r2SCAN+SOC run on orthorhombic VW3 (Cmmm), (0 1 0) facet, film thickness 4.4 Å finished: electronic density of states near the Fermi level (within about 0.2 eV) = 1.177 states/eV per atom